Computed values

Calculations on the band of the twist of CH2 bonded to two C (mixed with the rock of CH3 bonded to C; one mode per cell) at the reacting site before the step O-Ru(EtCp)* + N2H4 → O-Ru(NHNH2)* + EtCpH (earlier: Ru(EtCp)(dmpd) binds at O-H and loses dmpd as Hdmpd; dmpd = 2,4-dimethylpentadienyl) on α-cristobalite SiO2(101) with 4.9 single silanols per nm² (1.6 nm² cell) with rev-vdW-DF2 (remark: not checked against measurements) yield an infrared intensity (per cell, field normal to the surface) of 0.0 km/mol.